4H-silicon carbide, fluorine interstitial paired with an aluminum substitutional on silicon (F_i–Al_Si), 4H polytype, charge -1, spin 1/2, on the hexagonal site of Si, about C1 symmetry, nucleus: C with 3 Si at 1.83 to 1.90 Å, with the most spin / HSE (remark: this charge is never the stable one) / smallest-magnitude principal component of the carbon-13 HFC tensor: 0.45 MHz / intermediate-magnitude principal value of the ¹³C hyperfine tensor: 0.48 MHz / largest-magnitude principal component of the carbon-13 HFC tensor: 173 MHz / core-polarization contribution to the ¹³C isotropic hyperfine coupling constant: -66.3 MHz
C [Fd-3m], B on C's site next to O on C's site, charge 0, spin 1/2, about Cs symmetry, nucleus: C with 4 C at 1.53 to 1.55 Å, 2.33 Å from the atom with the most spin / HSE / smallest-magnitude principal component of the carbon-13 HFC tensor: 33.8 MHz / intermediate-magnitude principal value of the ¹³C hyperfine tensor: 34.3 MHz / largest-magnitude principal component of the carbon-13 HFC tensor: 46.9 MHz / core-polarization contribution to the ¹³C isotropic hyperfine coupling constant: -3.52 MHz